According to DFT (r2SCAN), V2RuC in P63/mmc has a shear modulus of 87 GPa and a Young's modulus of 237 GPa.

At the DFT (r2SCAN) level, rhombohedral Mn2Ru4GaGe in R-3m shows a shear modulus of 131 GPa and a Young's modulus of 331 GPa.

According to r2SCAN, with independent particles, orthorhombic La3Mg2Ga9 in Immm has a film's extinction coefficient k at 248 nm of 2.70 and a film's refractive index n at 248 nm of 1.24.

According to r2SCAN+rVV10, tetragonal HfCd in P4/nmm has a plasma frequency along a of 4.86 eV, a plasma frequency along b of 4.86 eV, a plasma frequency along c of 4.14 eV and a highest plasma frequency of any direction of 4.86 eV.

According to r2SCAN+U, rhombohedral ZnMnTi2O6 in R3 has a volume of 10.5 Å³/atom.

At the DFT (r2SCAN) level, trigonal MnCo3Ge2 in P-3m1 shows a mean linear thermal expansion at 300 K in the full quasi-harmonic approximation by r2SCAN of 14.1 10⁻⁶/K and a share of the positive part of the expansion at 300 K that modes with a negative Grüneisen parameter cancel, by r2SCAN of 0.00 %.

At the r2SCAN with independent particles and HSE06's gap, at 589 nm level, trigonal InS in P3m1 shows a birefringence at 589 nm, if that lies below the direct gap of 0.079 and a refractive index at 589 nm, if that lies below the direct gap of 3.37.

According to DFT (r2SCAN), Ti3AsN in Cmcm has an energy of formation of -1.40 eV/atom.